DFT results

Br12La2Pb3 (space group P-3, trigonal) by DFT-PBE -> magnetic moment per atom 0.00 μB/atom
berlinite AlPO4 (space group P3121) by DFT-PBE -> magnetic moment per atom 0.00 μB/atom
BrCl2Rh3Te3 (space group C2/m, monoclinic) by r2SCAN+rVV10 -> magnetic moment per atom 0.00 μB/atom
EuSi2O2N2 (space group Cmc21) by DFT-r2SCAN (remark: the magnetic order is undecided) -> magnetic moment per atom 1.00 μB/atom
wurtz-stannite Cu2MgSe4Si by r2SCAN+rVV10 -> magnetic moment per atom 0.00 μB/atom
AuH2Ti2 (space group I4/mmm, tetragonal) by rev-vdW-DF2 -> magnetic moment per atom 0.00 μB/atom
Au2N3Ti4 (space group P-3m1, trigonal) by DFT-r2SCAN -> magnetic moment per atom 0.00 μB/atom
ordered Mg0.75Cd0.25S (space group Pm, monoclinic) by HSEsol -> magnetic moment per atom 0.00 μB/atom
AgHg3S4Tl (space group C2, monoclinic) by r2SCAN+rVV10 -> magnetic moment per atom 0.00 μB/atom
O5Sr3Ti (space group C2, monoclinic) by DFT-r2SCAN -> magnetic moment per atom 0.00 μB/atom
NaLi2GaP2 (space group I-42d) by HSEsol -> magnetic moment per atom 0.00 μB/atom
CsCu2Se3 (space group Cmcm) by DFT-r2SCAN (remark: the magnetic order is undecided) -> magnetic moment per atom 0.10 μB/atom
AgCsF7Mn (space group P2_1/m, monoclinic) by r2SCAN+U (remark: the magnetic order is undecided) -> magnetic moment per atom 0.00 μB/atom
cubic perovskite cesium strontium fluoride by r2SCAN0 -> magnetic moment per atom 0.00 μB/atom
CoLa2NiO6 (space group P2_1/c, monoclinic) by DFT-r2SCAN -> magnetic moment per atom 0.10 μB/atom
Li2SnSe3 (space group Cc) by DFT-PBE -> magnetic moment per atom 0.00 μB/atom
Rb4YCr2F12 (space group I41md) by r2SCAN+U -> magnetic moment per atom 0.00 μB/atom
HfCuSn (space group P63mc) by DFT-PBE -> magnetic moment per atom 0.00 μB/atom
BaCl3O3Re (space group Cc, monoclinic) by r2SCAN+rVV10 -> magnetic moment per atom 0.00 μB/atom
LiRu2Sn (space group Fm-3m, cubic) by DFT-r2SCAN -> magnetic moment per atom 0.36 μB/atom
Al3Fe2S7 (space group P1, triclinic) by r2SCAN+rVV10 -> magnetic moment per atom 0.08 μB/atom
O8Re3 (space group Cmmm, orthorhombic) by DFT-PBE -> magnetic moment per atom 0.00 μB/atom
Ho2NiPt7 (space group Pm, monoclinic) by DFT-r2SCAN (remark: 4f moments left out) -> magnetic moment per atom 0.00 μB/atom
monazite-type lead chromate by DFT-r2SCAN -> magnetic moment per atom 0.00 μB/atom
Be2Rh (space group I4/mmm, tetragonal) by DFT-r2SCAN -> magnetic moment per atom 0.00 μB/atom
Ag2AsKO4 (space group I-42m, tetragonal) by DFT-r2SCAN -> magnetic moment per atom 0.00 μB/atom
FLi2NiO2 (space group Immm, orthorhombic) by r2SCAN+U -> magnetic moment per atom 0.00 μB/atom
Br5Mn4N (space group P-1, triclinic) by r2SCAN+U+rVV10 -> magnetic moment per atom 0.00 μB/atom
Be3Mo4S11 (space group P-6) by r2SCAN+rVV10 -> magnetic moment per atom 0.00 μB/atom
AcF6Rb3 (space group P2_1/c, monoclinic) by DFT-r2SCAN -> magnetic moment per atom 0.00 μB/atom
CsNO3 (space group P63mc) by r2SCAN+rVV10 -> magnetic moment per atom 0.00 μB/atom
CaF6Ge2 (space group Fdd2, orthorhombic) by DFT-PBE -> magnetic moment per atom 0.00 μB/atom